Calculated properties

Within RPBE, Hf at the Σ7 (21-30)[0001] symmetric tilt grain boundary in hcp Ru (one solute atom per 0.61 nm²) (remark: only its sign in r2SCAN was checked against measurements; the host has moments that may be an artifact) is found to have a Rice-Wang embrittlement energy per solute atom, signed negative for embrittlers and positive for cohesion enhancers, solute not redistributed after cleavage of 0.61 eV.